Crystal, Symmetry, Theory, Cr 3d electron count per atom (filled states), DOS-weighted average of E − EF over occupied Cr 3d states [eV], Rh 4d electron count per atom (filled states), DOS-weighted average of E − EF over occupied Rh 4d states [eV], Au 5d electron count per atom (filled states), DOS-weighted average of E − EF over occupied Au 5d states [eV]
CrRh4AuGa2, P4/mmm, r²SCAN, 4.8, -2.22, 8.4, -2.41, 9.5, -4.78